Computed values

Hf2 Rh3 in I4/mmm by TM => DOS within ~0.4 eV of EF 0.633 states/eV per atom
Hf3Ti3Au2 in Pmma, 2 + 2 superlattice by MGGAC => DOS within ~0.4 eV of EF 0.865 states/eV per atom